ordered In₀.₂Al₀.₈As (P2₁)
functional: r²SCAN
formation energy from the elements: -0.6 eV atom⁻¹

ordered Ge₀.₁Si₀.₉ (R-3m)
functional: HSE06+D3
formation energy from the elements: 0.0 eV atom⁻¹

SrCa2GeS4 (Cm)
functional: r²SCAN
formation energy from the elements: -1.9 eV atom⁻¹

Cr₃Si₅B (Cmcm)
functional: r²SCAN
formation energy from the elements: -0.2 eV atom⁻¹

Cu₂C₃Se₂ (P-3m1)
functional: r²SCAN
formation energy from the elements: 0.0 eV atom⁻¹

RbPrF₄ (Pnma)
functional: r²SCAN+rVV10
formation energy from the elements: -4.0 eV atom⁻¹

Li₂ZnGaAlS₅ (C2)
functional: r²SCAN+rVV10
formation energy from the elements: -1.2 eV atom⁻¹

BaSm₂ZnSe₅ (I4/mcm)
functional: r²SCAN+rVV10
formation energy from the elements: -1.9 eV atom⁻¹